Calculated properties

We ran rev-vdW-DF2 on CO2* on Al/Ni-terminated NiAl(110) precovered with 4.3 CO/nm² (0.94 nm² of surface per periodic cell) (remark: this method missed its lab check on clean surfaces) and found that its E_ads (negative if bound) is -0.74 eV and its E_ads − E_ads(clean surface), positive if weaker is -0.04 eV. When wurtzite AlN with B on 4.17% of the cation sites ((0001) film at -2% biaxial strain, one quasi-random Al46B2N48 cell) is calculated with DFT (LDA) (remark: not checked against measurements), the low-frequency dielectric constant for E ⊥ c, clamped cell is 7.92 and the static k value along c at fixed strain is 9.32.